First-principles data

* TiMn2ZnO6 (No. 146), +1.5% biaxial strain in the (0001) plane: r2SCAN+rVV10 (remark: doubtful) hole conductivity effective mass (directional harmonic mean) 3.168 m_e
* Sc5SiS4 (I4/m): HISS mean atomic volume 18.1 Å^3/atom
* Al6CuCoPt4 (No. 139), +1% biaxial strain in the (001) plane, other dimensions held: DFT (PBEsol) DOS near EF (about ±0.4 eV) 0.364 states/eV per atom, energy relative to the unstrained structure 3.066 meV atom⁻¹, average in-plane stress (tensile positive) 3.611 GPa
* Mg2RhAl3 (R-3m): DFT (PBEsol) second-order elastic constant C33 225.1 GPa, second-order elastic constant C44 69.22 GPa, VRH Poisson's ratio 0.239, isotropic aggregate VP 6.806 km s⁻¹, vt (polycrystal) 3.983 km s⁻¹, Debye temperature ΘD from the average sound velocity 515.4 K
* Na2CsAs (No. 225): DFT (r2SCAN) theoretical band-gap energy 1.19 eV
* Ni2Ce3B2N3 (No. 139), +0.5% biaxial strain in the (001) plane: HISS DOS near EF (about ±0.2 eV) 0.479 states/eV per atom
* Pb2AgCuS2F2 (P-4m2): optB88-vdW mean atomic volume 18.3 Å^3/atom
* Zr2WVC4 (No. 166): N12 mean atomic volume 10.8 Å^3/atom
* AlB6As7 (No. 146): GFN1-xTB (tight binding) lowest Γ-point phonon frequency excluding acoustic modes (imaginary reported as negative) 136.6 cm^-1
* AlTlCs2Cl6 (No. 225), on the lattice of Cs2TlRhCl6: DFT (r2SCAN) VRH Poisson's ratio 0.330, isotropic aggregate VP 3.210 km s⁻¹, vt (polycrystal) 1.617 km s⁻¹, Debye temperature ΘD from the average sound velocity 173.0 K
* Zn3MgSe3Te (No. 38): BLYP mean atomic volume 27.6 Å^3/atom
* CuAuLu2 (No. 26): DFT (r2SCAN) ΔHf -0.61 eV/atom
* C4H12Br4FeAs (F-43m), +3% shear strain between [001] and [110]: rVV10 hole conductivity effective mass (directional harmonic mean) 1.065 m_e, maximum atom-resolved spin moment 3.672 Bohr magnetons, energy relative to the unstrained structure 0.234 meV atom⁻¹, σ_shear 0.166 GPa
* Cr2MoTaC2 (No. 6): DFT (PBEsol) theoretical band-gap energy 0.00 eV
* Mn2RuGa (P4/mmm), at 4 GPa: DFT (r2SCAN) a-axis length 3.663 Å, unit-cell parameter c 3.997 Å, theoretical density 8.690 g/cc, mean nearest-neighbor separation 2.590 Å, d_min(Ga–first shell) 2.590 Å, largest Ga–ligand distance in the first coordination shell 2.711 Å
* FeCrSrP2 (No. 119): hybrid DFT (HSE06) (remark: doubtful) bulk elastic modulus 45 GPa
* In6WO12 (R-3), +2.4% uniaxial strain along [0001]: DFT (PBEsol) hole conductivity effective mass (directional harmonic mean) 7.642 m_e, energy relative to the unstrained structure 3.837 meV atom⁻¹, uniaxial stress (+ tensile, − compressive) 4.244 GPa
* Mn2BaAs2O (No. 123), spins up-up-down: DFT (PBEsol) mean nearest-neighbor separation 2.399 Å
* xenon (No. 194): HSE06+D3 mean atomic volume 71.8 Å^3/atom
* Zn3Mg2S2Te3 (No. 160): hybrid DFT (HSE06) ΔHf -0.87 eV/atom
* InAgAu4 (No. 65): DFT (r2SCAN) ΔHf -0.11 eV/atom
* CuSbN2 (No. 122): DFT (PBEsol) bulk elastic modulus 143 GPa
* L12 Co3Al, +3% biaxial strain in the (001) plane: DFT (PBEsol) magnetization M 0.94 μB/atom
* HfCrRuAl (F-43m), +1.6% biaxial strain in the (111) plane: r2SCANh magnetization M 0.75 μB/atom
* PbCa3Se4 (No. 123): vdW-DF-cx Debye temperature ΘD from the average sound velocity 282.1 K
* Hg7O3Cl2 (Pbcm), +2% biaxial strain in the (001) plane, other dimensions held: DFT (PBEsol) energy relative to the unstrained structure 5.771 meV atom⁻¹, average in-plane stress (tensile positive) 1.976 GPa
* BeAg2GeO4 (I-4): SevenNet-0 (machine-learned potential) second-order elastic constant C44 27.20 GPa, VRH Poisson's ratio 0.386, isotropic aggregate VP 4.892 km s⁻¹, vt (polycrystal) 2.111 km s⁻¹, Debye temperature ΘD from the average sound velocity 308.4 K
* CdLiSeH (No. 166): PBEsol+D3(BJ) mean atomic volume 17.1 Å^3/atom
* RuCuAl4 (C2/m), -1.5% uniaxial strain along [100]: DFT (PBEsol) mean atomic volume 13.8 Å^3/atom
* Au2AsSe (No. 166): MS-B86bl DOS near EF (about ±0.2 eV) 0.461 states/eV per atom, mean carrier speed at the Fermi energy 8.440 10⁵ m/s
* PbPtSr (No. 198), +1.5% biaxial strain in the (001) plane: rSCAN DOS near EF (about ±0.4 eV) 0.487 states/eV per atom
* MoWSSe3 (No. 6), +1.6% uniaxial strain along [010]: PBE0@PBE theoretical Eg (direct) 2.426 eV